DFT results

Calculations on Mo1 Nb2 Se8 W1 (Pm, #6) (+2% biaxial strain parallel to (001), zero out-of-plane strain) with r²SCAN+D3(BJ) (remark: doubtful: the cells may differ in a second way, such as a distortion that only some of them made, so their differences needn't come from the stated change) yield a density of states within about 0.4 eV of the Fermi level of 0.403 states/eV per atom. With DFT-LDA, we obtain for Fe1 Ni1 Se1 (P-3m1, #164) a net moment of 0.96 μB/atom. Calculations on Fe1 O6 Sc3 (Cmc2_1, #36) (AFM, alternating (001) planes) with r2SCAN meta-GGA yield a largest spin moment on one atom of 3.928 μB and an energy relative to the ferromagnetic start of -6.79 meV per Fe atom. With GGA-PBEsol, we obtain for S2 Sc1 (C2/m, #12) a shear modulus (Hill average) of 38.57 GPa, a Young's modulus (Hill average) of 100.5 GPa, a Poisson's ratio (Hill average) of 0.302, a longitudinal speed of sound in a polycrystal of 6.537 km/s and a transverse speed of sound in a polycrystal of 3.479 km/s. Calculations on Re2 Se3 Te1 (P3m1, #156) with r²SCAN+rVV10 yield a density of 9.287 g/cm³, a mean distance to the nearest neighbour of 2.544 Å, a lattice constant a of 3.437 Å, a lattice constant c of 12.88 Å and a mean distance from the Re site to its 6 nearest neighbours of 2.561 Å. As measured, MoO3 (Pnma) has an optical gap of 3.05 eV (direct edge, optical spectra). With WC, we obtain for MoO3 (P-421m) a calculated band gap of 0.78 eV. Calculations on Hg1 N3 O6 Tl1 (R3, #146) with HSE06 hybrid DFT yield a mean electron mass of 0.46 m_e. Calculations on Hf2 Ni1 Pd1 Rh4 (Cmmm, #65) with r2SCAN meta-GGA (remark: doubtful: it includes the strain energy of another functional's geometry) yield an energy of formation of -0.75 eV/atom. Calculations on LiO2 (Fm-3m) with HSEsol yield a calculated band gap of 0.00 eV. Calculations on Mg1 O6 Ta1 V1 (Cm, #8) with r2SCAN meta-GGA yield a volume of 11.7 Å³/atom. With LDA (VWN), we obtain for Ac2 I2 Si1 (P-3m1, #164) (remark: doubtful: the gap is so narrow that the bands may be inverted) a mean electron mass of 0.25 m_e. Calculations on Ba1 Cu1 Mn1 Te3 (P2_1/m, #11) with vdW-DF yield a net moment of 0.67 μB/atom. Calculations on Hf2 S5 Se1 V1 (Cm, #8) (under 3 GPa pressure) with rVV10 yield a longest distance from V to its first shell of neighbours of 2.505 Å and a change in volume of -6.540 %. Calculations on Ge1 O5 Pb1 Ti1 (C2/c, #15) (under 16 GPa pressure) with r2SCAN meta-GGA yield an onset of strong absorption (10 per μm) of 2.916 eV, a reflectance at 589 nm of 19.01 %, a refractive index at 589 nm of 2.546, an extinction coefficient at 589 nm of 0.001, a refractive index at 193 nm of 2.228 and an extinction coefficient at 193 nm of 1.135. With HSEsol, we obtain for Ag2 Co2 Ir3 (Cm, #8) (remark: doubtful: it relaxed to a cell whose proportions differ from the given one's by over 8%) a calculated band gap of 0.00 eV. Calculations on Ti2NbMoSe8 (Cm) (+1.5% biaxial strain in the (100) plane) with PBEsol+DMFT yield a largest lasting moment of a d shell in the paramagnet of 0.451 μB, a largest instantaneous moment of a d shell of 1.851 μB and a mass enhancement of the quasiparticles of 1.263. Measurements on unstrained NaO4I (scheelite structure, I41/a) find a static permittivity of 6.3 (polycrystal, 298 K). Calculations on scheelite-type NaO4I (I41/a) (-0.5% biaxial strain in the (001) plane) with GGA-PBEsol yield a static permittivity of 9.3. Calculations on Fr2 P3 (Fmmm, #69) with GGA-PBEsol yield a volume of 36.0 Å³/atom. With r2SCAN meta-GGA, we obtain for Ag1 Bi1 Cu1 (I4/mmm, #139) (+2.4% uniaxial strain parallel to [100]) a density of states within about 0.2 eV of the Fermi level of 0.432 states/eV per atom, an energy relative to the unstrained cell of 2.493 meV/atom and a uniaxial stress, positive in tension of 1.619 GPa. Calculations on Co3 Ni6 Pd1 Pt2 (Pmm2, #25) with r2SCAN meta-GGA (remark: doubtful: it includes the strain energy of another functional's geometry) yield an energy of formation of -0.04 eV/atom. With DFT-LDA, we obtain for Ir5 Mo1 Ru1 Ta1 (Pmm2, #25) a density of states within about 0.2 eV of the Fermi level of 0.522 states/eV per atom. Calculations on Ag2 Ba2 Ga1 Pb1 Zn4 (C2, #5) (-0.8% uniaxial strain parallel to [010]) with PET-OMAD-S (machine-learned potential) yield a volume of 23.1 Å³/atom. Calculations on Br6 Mg1 Ti1 (R-3, #148) with DFT-LDA yield a mean electron mass of 1.91 m_e. Calculations on Cu1 Ga2 Mn1 Rh2 Ti2 (P-4m2, #115) with AM05 yield a calculated band gap of 0.00 eV.